Simulation summary

With DFT (r2SCAN), we obtain for Na3FeO2 (#12) a formation enthalpy of -1.10 eV/atom.
With DFT (r2SCAN), we obtain for K2TiSiO5 (#12) a formation enthalpy of -2.79 eV/atom.
With DFT (r2SCAN), we obtain for CaZnSn (#194) a formation enthalpy of -0.57 eV/atom.
Measurements on U3Si2 (P4/mbm) find a formation enthalpy of -40.7 kcal/mol (298 K). With DFT (r2SCAN), we obtain for U3Si2 (#127) (spin-paired calculation) a formation enthalpy of -0.11 eV/atom.
Calculations on Hf2NbWN2 (#99) with DFT (r2SCAN) yield a formation enthalpy of -1.22 eV/atom.
Calculations on K2P4O11 (#1) with DFT (r2SCAN) yield a formation enthalpy of -2.29 eV/atom.
With DFT (r2SCAN), we obtain for CeIrAl4Si2 (#123) a formation enthalpy of -0.70 eV/atom.
Calculations on CsRuO3 (#187) with DFT (r2SCAN) yield a formation enthalpy of -1.40 eV/atom.
With DFT (r2SCAN), we obtain for Sc2NiAl3 (#194) a formation enthalpy of -0.60 eV/atom.
With DFT (r2SCAN), we obtain for Rb2TiI4Cl2 (I4/mmm) a formation enthalpy of -1.54 eV/atom.
Calculations on CaMnO2 (#15) with r²SCAN+U yield a formation enthalpy of -2.61 eV/atom.
Calculations on NaB2F7 (#5) with DFT (r2SCAN) yield a formation enthalpy of -3.10 eV/atom.
Calculations on NaCl-type LuTe with r²SCAN+rVV10 yield a formation enthalpy of -1.27 eV/atom.
With hybrid DFT (HSE06), we obtain for Li2Ga2O(BO3)2 (#11) a formation enthalpy of -2.23 eV/atom.
With r²SCAN+rVV10, we obtain for Li5CaEuBi3 (#107) a formation enthalpy of -0.81 eV/atom.
With DFT (r2SCAN), we obtain for Na2LiSn (#225) a formation enthalpy of -0.16 eV/atom.
With DFT (r2SCAN), we obtain for IrInSn (#70) a formation enthalpy of -0.21 eV/atom.
Calculations on La2RhIn8 (P4/mmm) (no spin) with DFT (r2SCAN) yield a formation enthalpy of -0.59 eV/atom.
Calculations on MgHf5V4F30 (#148) with r²SCAN+U yield a formation enthalpy of -3.75 eV/atom.
Experiment gives KAlH4 (Pnma) a formation enthalpy of -183.7 kJ/mol (single crystal, 298 K). With DFT (r2SCAN), we obtain for KAlH4 (#141) a formation enthalpy of -0.25 eV/atom.
Calculations on Rb2AgInI6 (#14) with r²SCAN+rVV10 yield a formation enthalpy of -0.99 eV/atom.
With DFT (r2SCAN), we obtain for SrMn6PdO12 (#71) a formation enthalpy of -1.97 eV/atom.
Calculations on YZrAu2 (#225) with DFT-PBE yield a formation enthalpy of -0.62 eV/atom.
Calculations on LaRh2Si (Cmcm) with DFT (r2SCAN) yield a formation enthalpy of -1.07 eV/atom.